DFT results

| compound | case | theory | remark | result |
|---|---|---|---|---|
| gas-phase proton-transfer reaction RhF₆ + N₂H₄ → Rh(NH₂NH)F₅ + HF | - | transition-state theory with Eckart tunneling on ωB97M-V//ωB97X-D3(BJ) | this method missed its lab check on rates; in ωB97M-V at 300 °C it's limited by collisions, so only an upper bound; overstated, as the saddle lies below the reactants | log10 rate constant (cm3 molecule-1 s-1, 100 °C, high-P limit) -9.4; log10 rate constant (cm3 molecule-1 s-1, 200 °C, high-P limit) -9.3; log10 rate constant (cm3 molecule-1 s-1, 300 °C, high-P limit) -9.3; log10 rate constant (cm3 molecule-1 s-1, 400 °C, high-P limit) -9.3 |
| the gas-phase ligand exchange IrCl(CO)3 + Zn(C2H5)2 → Ir(C2H5)(CO)3 + Zn(C2H5)Cl | - | transition-state theory with Eckart tunneling on ωB97M-V//ωB97X-D3(BJ) | not checked against measurements; overstated, as the saddle lies below the reactants | log10 rate constant (cm3 molecule-1 s-1, 100 °C, high-P limit) -14.7; log10 rate constant (cm3 molecule-1 s-1, 200 °C, high-P limit) -15.0; log10 rate constant (cm3 molecule-1 s-1, 300 °C, high-P limit) -15.2; log10 rate constant (cm3 molecule-1 s-1, 400 °C, high-P limit) -15.3 |
| metathesis reaction CrO₂Cl₂ + AlH₃ → CrH(O)₂Cl + AlH₂Cl in the gas phase | - | transition-state theory with Eckart tunneling on ωB97M-V//ωB97X-D3(BJ) | not checked against measurements; overstated, as the saddle lies below the reactants; the pair may be trapped as a complex | log10 rate constant (cm3 molecule-1 s-1, 100 °C, high-P limit) -11.4; log10 rate constant (cm3 molecule-1 s-1, 200 °C, high-P limit) -11.7; log10 rate constant (cm3 molecule-1 s-1, 300 °C, high-P limit) -11.9; log10 rate constant (cm3 molecule-1 s-1, 400 °C, high-P limit) -12.0 |
| the gas-phase oxidative addition RhCl(CO) + N2H4 → Rh(NH2)2Cl(CO) | - | transition-state theory with Eckart tunneling on CCSD(T)//ωB97X-D3(BJ) | the same calculation in ωB97M-V missed its lab check on rates; part of the path wasn't followed, so the barrier may be higher; needs a change of spin, so may be far slower; a far lower saddle may exist; may be far slower at low pressure; another path may be far faster; its basis overbinds saddles with such heavy atoms, so the barrier is probably too low | log10 of the triplet-channel high-pressure limiting rate coefficient in cm³ molecule⁻¹ s⁻¹ at 100 °C -19.8; log10 of the triplet-channel high-pressure limiting rate coefficient in cm³ molecule⁻¹ s⁻¹ at 200 °C -18.5; log10 of the triplet-channel high-pressure limiting rate coefficient in cm³ molecule⁻¹ s⁻¹ at 300 °C -17.5; log10 of the triplet-channel high-pressure limiting rate coefficient in cm³ molecule⁻¹ s⁻¹ at 400 °C -16.8 |
| gas-phase silylation reaction Co(CH₂CHCH₂)(CO)₃ + SiH₂Cl₂ → Co(SiHCl₂)(CO)₃ + CH₃CHCH₂ | - | transition-state theory with Eckart tunneling on ωB97M-V//ωB97X-D3(BJ) | not checked against measurements; part of the path wasn't followed, so the barrier may be higher | log10 rate constant (cm3 molecule-1 s-1, 100 °C, high-P limit) -25.1; log10 rate constant (cm3 molecule-1 s-1, 200 °C, high-P limit) -23.0; log10 rate constant (cm3 molecule-1 s-1, 300 °C, high-P limit) -21.6; log10 rate constant (cm3 molecule-1 s-1, 400 °C, high-P limit) -20.5 |
| gas-phase reaction WF6 + HOSiH2OSiH2OH → W(OSiH2OSiH2OH)F5 + HF | path: proton relay through the neighboring OH; second reactant: a molecular model of a pair of neighbouring silanols; surface modeled: silica | transition-state theory with Eckart tunneling on PBE0-D3(BJ)//ωB97X-D3(BJ) | not checked against measurements; the direct proton transfer may be lower | log10 rate constant (cm3 molecule-1 s-1, 100 °C, high-P limit) -24.1; log10 rate constant (cm3 molecule-1 s-1, 200 °C, high-P limit) -22.6; log10 rate constant (cm3 molecule-1 s-1, 300 °C, high-P limit) -21.6; log10 rate constant (cm3 molecule-1 s-1, 400 °C, high-P limit) -20.9 |
| the gas-phase reaction HfCpCl3 + cyclo[OSiH2OSiH2OSiH2OSiH2] → Hf(OSiH2OSiH2OSiH2OSiH2Cl)CpCl2 | second reactant: a molecular model of a siloxane ring of four Si; surface modeled: silica | transition-state theory with Eckart tunneling on r²SCAN-D4//ωB97X-D3(BJ) | not checked against measurements; part of the path wasn't followed, so the barrier may be higher | log10 rate constant (cm3 molecule-1 s-1, 100 °C, high-P limit) -26.8; log10 rate constant (cm3 molecule-1 s-1, 200 °C, high-P limit) -24.8; log10 rate constant (cm3 molecule-1 s-1, 300 °C, high-P limit) -23.4; log10 rate constant (cm3 molecule-1 s-1, 400 °C, high-P limit) -22.4 |
| the gas-phase reaction MoH2Cp2 + cyclo[OSiH2OSiH2OSiH2OSiH2] → MoH(OSiH2OSiH2OSiH2OSiH3)Cp2 | second reactant: a molecular model of a siloxane ring of four Si; surface modeled: silica | transition-state theory with Eckart tunneling on PBE0-D3(BJ)//ωB97X-D3(BJ) | not checked against measurements; part of the path wasn't followed, so the barrier may be higher | log10 rate constant (cm3 molecule-1 s-1, 100 °C, high-P limit) -42.7; log10 rate constant (cm3 molecule-1 s-1, 200 °C, high-P limit) -37.1; log10 rate constant (cm3 molecule-1 s-1, 300 °C, high-P limit) -33.4; log10 rate constant (cm3 molecule-1 s-1, 400 °C, high-P limit) -30.8 |
| the gas-phase addition CrO2Cl2 + H2 → Cr(OH)2Cl2 | - | transition-state theory with Eckart tunneling on r²SCAN-D4//ωB97X-D3(BJ) | not checked against measurements; needs a change of spin, so may be far slower; may be far slower at low pressure; a path in another spin may be far faster | base-10 logarithm of the bimolecular rate constant in cm³ molecule⁻¹ s⁻¹ for the singlet path at 100 °C in the high-pressure limit -27.7; base-10 logarithm of the bimolecular rate constant in cm³ molecule⁻¹ s⁻¹ for the singlet path at 200 °C in the high-pressure limit -24.8; base-10 logarithm of the bimolecular rate constant in cm³ molecule⁻¹ s⁻¹ for the singlet path at 300 °C in the high-pressure limit -22.8; base-10 logarithm of the bimolecular rate constant in cm³ molecule⁻¹ s⁻¹ for the singlet path at 400 °C in the high-pressure limit -21.3 |
| the gas-phase ligand exchange Si(CH3)3(N(CH3)2) + SiH2Cl2 → SiCl(CH3)2(N(CH3)2) + SiH2ClCH3 | - | transition-state theory with Eckart tunneling on PW6B95-D3(BJ)//ωB97X-D3(BJ) | not checked against measurements | log10 rate constant (cm3 molecule-1 s-1, 100 °C, high-P limit) -40.0; log10 rate constant (cm3 molecule-1 s-1, 200 °C, high-P limit) -34.9; log10 rate constant (cm3 molecule-1 s-1, 300 °C, high-P limit) -31.5; log10 rate constant (cm3 molecule-1 s-1, 400 °C, high-P limit) -29.1 |
| gas-phase proton-transfer reaction WF₆ + HCOOH → W(HCOO)F₅ + HF | - | transition-state theory with Eckart tunneling on PW6B95-D3(BJ)//ωB97X-D3(BJ) (ωB97X-V for some structures) | the same calculation in ωB97M-V missed its lab check on rates | log10 rate constant (cm3 molecule-1 s-1, 100 °C, high-P limit) -22.5; log10 rate constant (cm3 molecule-1 s-1, 200 °C, high-P limit) -20.7; log10 rate constant (cm3 molecule-1 s-1, 300 °C, high-P limit) -19.5; log10 rate constant (cm3 molecule-1 s-1, 400 °C, high-P limit) -18.6 |
| gas-phase proton-transfer reaction Ga(C₂H₅)₃ + N₂H₄ → Ga(NH₂NH)(C₂H₅)₂ + C₂H₆ | - | transition-state theory with Eckart tunneling on r²SCAN-D4//ωB97X-D3(BJ) | the same calculation in ωB97M-V missed its lab check on rates | log10 rate constant (cm3 molecule-1 s-1, 100 °C, high-P limit) -20.1; log10 rate constant (cm3 molecule-1 s-1, 200 °C, high-P limit) -19.0; log10 rate constant (cm3 molecule-1 s-1, 300 °C, high-P limit) -18.2; log10 rate constant (cm3 molecule-1 s-1, 400 °C, high-P limit) -17.6 |